When a surface Mo atom (bonded to 10 Mo, and to Si and I of the adsorbate; 0.1 Å above the adsorbate-free surface's top heavy atom; one of 3 alike) beside reacted SiI4 (split into Si (on Mo) and 4 × I (on Mo)) on bare Mo(110) surface (θ = 0.89 nm⁻²) is calculated with PBEsol ΔSCF on r2SCAN+rVV10 geometries (remark: its lab check passed, but had no case like this; other products may be lower), the Mo 3d5/2 binding energy (referenced to the Fermi level, calibrated to one measured line) is 227.75 eV and the binding energy offset of the molybdenum 3d5/2 photoemission peak from the substrate's own peak is -0.15 eV.
When a Mo atom (bonded to 4 N) of intact adsorbed Mo(NtBu)2(NMe2)2 on bare Cu(111) surface (θ = 0.67 nm⁻²) is calculated with PBEsol ΔSCF on r2SCAN+rVV10 geometries (remark: its lab check passed, but had no case like this; its calibration, in a metal, may not carry over; less sure for a transition metal in a compound), the Mo 3d5/2 binding energy (referenced to the Fermi level, calibrated to one measured line) is 229.61 eV.
When a Mo atom (in C8H19MoN2S; bonded to 2 N and S, and to O of the surface) of the adsorbed product of the step O-Mo(NtBu)2(NMe2)* + H2S → O-Mo(NtBu)2(SH)* + HNMe2 (earlier: Mo(NtBu)2(NMe2)2 binds at O-H and loses NMe2 as HNMe2) on α-cristobalite SiO2(101) with 4.9 single silanols per nm² (coverage 0.61 per nm²) is calculated with HSE06 ΔSCF on r2SCAN+rVV10 geometries (remark: its lab check passed, but had no case like this; its calibration, in a metal, may not carry over; the product may have lower forms; less sure for a transition metal in a compound), the Mo 3d5/2 BE (vs. E_vac of the adsorbate-free surface, one-point calibration to experiment) is 236.82 eV.
We ran r2SCAN ΔSCF on r2SCAN+rVV10 geometries on a Mo atom (in C5MoO5; bonded to 5 C, and to 3 Co of the surface) of the adsorbed product of the step Mo(CO)6 → Mo(CO)5* + CO* on bare Co(0001) surface (θ = 1.19 nm⁻²) (remark: its lab check passed, but had no case like this; its calibration, in a metal, may not carry over; the product may have lower forms; less sure for a transition metal in a compound) and found that its Mo 3d5/2 binding energy (referenced to the Fermi level, calibrated to one measured line) is 227.66 eV.
We ran HSE06 ΔSCF on r2SCAN+rVV10 geometries on a Mo atom (bonded to 6 C) of intact adsorbed Mo(CO)6 on hydroxyl-terminated monoclinic HfO2 (-111) (terminal OH: 2.3 nm⁻², bridging OH: 2.3 nm⁻², H2O: 2.3 nm⁻²) (θ = 0.76 nm⁻²) (remark: its lab check passed, but had no case like this; its calibration, in a metal, may not carry over; less sure for a transition metal in a compound) and found that its Mo 3d5/2 BE (vs. E_vac of the adsorbate-free surface, one-point calibration to experiment) is 234.42 eV.
We ran r2SCAN ΔSCF on r2SCAN+rVV10 geometries on a Mo atom (in F4Mo; bonded to 4 F, and to Al of the surface) of reacted MoF6 (split into F4Mo (on Al) and 2 × F (on Al)) on bare Al(111) surface (θ = 0.91 nm⁻²) (remark: its lab check passed, but had no case like this; its calibration, in a metal, may not carry over; other products may be lower; less sure for a transition metal in a compound) and found that its Mo 3d5/2 binding energy (referenced to the Fermi level, calibrated to one measured line) is 228.49 eV.
When a Mo atom (bonded to 1 C at 2.18 Å, 1 O at 2.47 Å and 6 Mo at 2.54 to 3.19 Å; bonded to the added C; in the electrode's outer plane) at interstitial C (in the electrode's outer plane) in a stack of Mo(110)/a-Al2O3/Mo(110) stack with 6.2 extra O atoms per nm² is calculated with r2SCAN ΔSCF (remark: atoms' shifts narrowly missed their lab check; one small model of the interface; the stack has a lower, rebuilt form; includes a wider rearrangement of the stack), the Mo 3d5/2 BE (vs. E_F, calibrated to one measured line) is 228.03 eV and the Mo 3d CLS vs. the average BE in the defect-free electrode interior is -0.04 eV.